ordered Hf0.5Zr0.5S2, neutral Zr vacancy in a sheet, relative to the pure elements, supercell of 24 atoms | r²SCAN | ΔE_f 8.08 eV
Ca6Ge2O (space group P21/c), neutral N in an interstitial position, relative to the pure elements, supercell of 36 atoms | GGA-PBEsol (remark: doubtful) | ΔE_f -3.19 eV
Br6KNaTe (space group P312), neutral native Br interstitial, relative to the pure elements, supercell of 27 atoms | GGA-PBEsol | ΔE_f 0.53 eV
CCo2NiSc (space group P4/mmm), neutral C vacancy, relative to the pure elements, supercell of 30 atoms | SOGGA (remark: doubtful: it includes the strain energy of another functional's geometry) | ΔE_f -0.22 eV
Ge5Si7 (space group P2), neutral native Ge interstitial, Ge-rich case, periodic cell with 48 atoms | GGA-PBEsol | ΔE_f 3.36 eV
AsCaMg2Sb (space group P3m1), neutral Mg vacancy (7-fold site), relative to the pure elements, supercell of 45 atoms | GGA-PBEsol | ΔE_f 2.45 eV
Cd2S3Zn (space group Pmn21), neutral native S interstitial, relative to the pure elements, supercell of 24 atoms | PET-OMat-S+D3(BJ) (machine-learned potential) | ΔE_f 1.43 eV
CaGaSiSr (space group Amm2), neutral Sr vacancy, relative to the pure elements, supercell of 28 atoms | N12 (remark: doubtful: it includes the strain energy of another functional's geometry) | ΔE_f 2.80 eV
ordered In0.2Ga0.4Al0.4P (space group I-4m2), neutral Cu in an interstitial position, relative to the pure elements, supercell of 30 atoms | HSE (remark: doubtful: it includes the strain energy of another functional's geometry) | ΔE_f 2.12 eV
LaMgSb2 (space group P4/nmm), neutral native La interstitial, relative to the pure elements, supercell of 64 atoms | BLYP (remark: doubtful: it includes the strain energy of another functional's geometry) | ΔE_f 3.26 eV
Si2Te3, neutral Te antisite on the Si site (4-fold site) in a sheet, Si-rich case, periodic cell with 30 atoms | GGA-PBEsol (remark: doubtful) | ΔE_f 1.15 eV
CaI2 (space group R-3m), neutral native Ca interstitial, I-rich case, periodic cell with 36 atoms | r²SCAN+rVV10 | ΔE_f 7.70 eV
LaSnSe (space group I4/mmm), neutral Se-on-Sn antisite, 30-atom cell, from the pure elements | r²SCAN (remark: doubtful) | ΔE_f -1.42 eV
HfIn2MgO6 (space group R3), neutral In antisite on the Hf site, relative to the pure elements, supercell of 40 atoms | HSE (remark: doubtful: it includes the strain energy of another functional's geometry) | ΔE_f 8.87 eV
GeO4Ti (space group Cm), neutral O vacancy (site 1 of 8), relative to the pure elements, supercell of 36 atoms | GGA-PBEsol | ΔE_f 4.16 eV
Cu2GeS2Se2Zn (space group Fmm2), neutral Ar in an interstitial position, relative to the pure elements, supercell of 40 atoms | r²SCAN | ΔE_f 3.84 eV